First-principles data

Compound & Symmetry & System & Functional & Remark & Result \\
\hline
SrMn2Sb2 & P-3m1 & (10-11)-oriented surface, Mn-terminated, with Sb beneath & r2SCAN+rVV10 & - & outer atoms move out from slab middle (Mn) -0.61 Å \\
La2NiPt0.75Ti0.25O6 & P2_1/c & random solid solution & r2SCAN+U & - & mixing energy -0.2 meV/atom; interaction parameter -0.012 eV per shared site; net spin moment 0.00 μB/atom; density 7.91 g/cm³; volume above Vegard's law 0.0 % \\
Zr3SiO8 & I-42m & P on Si's site, in the growth that favours it most & r2SCAN with HSE06 band edges & further charges may be stable & formation energy with Fermi level in mid gap -0.86 eV \\
BaZn2Al2 & I4/mmm & (101)-oriented surface, terminated by a half-occupied layer of Ba, with Al beneath & DFT-r2SCAN & - & work function 2.3 eV \\
V3CrMn4 & P4/mmm & (100)-oriented surface, V3Cr-terminated, with 4 Mn beneath & DFT-r2SCAN & - & work function 3.5 eV \\
alpha-quartz SiO2 & - & sodium-carbon pair (Na_i–C_Si) & DFT-r2SCAN & C_Si–Na_i can rearrange into a lower defect & transition level above valence band (+2/+1) -0.63 eV; transition level above valence band (+1/0) 4.71 eV \\
Rb2Li2SiO4 & P-1 & nitrogen-for-oxygen substitution (N_O), most favourable growth environment for this defect, position 2i, (x, y, z) = (0.14, 0.36, 0.61) & r2SCAN with HSE06 band edges & - & formation energy with Fermi level in mid gap 1.80 eV \\
SnO2 & - & Li migration by the interstitial mechanism, rutile, charge +1 & DFT-r2SCAN & this method missed its lab check & migration barrier (along [0 0 1]) 0.13 eV \\
BaBiBS4 & C2/m & potassium-for-barium substitution (K_Ba), under the most favorable growth conditions for the defect & r2SCAN with HSE06 band edges & further charges may be stable & formation energy with Fermi level in mid gap -0.10 eV \\
alpha-La2W2O9 & - & oxygen self-interstitial (O_i), under the most favorable growth conditions for the defect & r2SCAN with HSE06 band edges & - & formation energy with Fermi level in mid gap 2.08 eV \\
PdB2O4 & I-42d & Ge on B's site, site 8d at 1.0 0.25 0.12 & DD-RSH-CAM & further charges may be stable & transition level above valence band (+1/0) 3.04 eV; transition level below conduction band (+1/0) 1.81 eV \\
stannite Cu2ZnSiTe4 & I-42m & phosphorus-for-silicon substitution (P_Si) & r2SCAN+rVV10 with HSE06 band edges & - & zero phonon line (electron capture at charge +1) 0.63 eV; relaxation energy (electron capture at charge +1) 0.12 eV; mean phonon energy (electron capture at charge +1) 17 meV; lower bound on the Huang Rhys factor (electron capture at charge +1) 7.0; classical barrier to nonradiative capture (electron capture at charge +1) 0.54 eV; emission peak if radiative (electron capture at charge +1) 0.51 eV \\
CdSiAsP & I212121 & Nb on Si's site & DFT-HSE06 & - & transition level above valence band (+1/0) 0.60 eV; transition level below conduction band (+1/0) 1.24 eV; transition level above valence band (0/-1) 1.44 eV; transition level below conduction band (0/-1) 0.41 eV \\
UIrSi3 & I4mm & (101)-oriented surface, U-terminated, with Si beneath & DFT-r2SCAN & - & work function 2.7 eV \\
Y1.25La0.75O3 & Ia-3 & random alloy & DFT-HSE06 & - & calculated band gap 5.2 eV \\
Hg2(AsO4)F & C2/c & sulfur-for-fluorine substitution (S_F), in equilibrium with the host's decomposition products & r2SCAN with HSE06 band edges & further charges may be stable & formation energy with Fermi level in mid gap 5.62 eV \\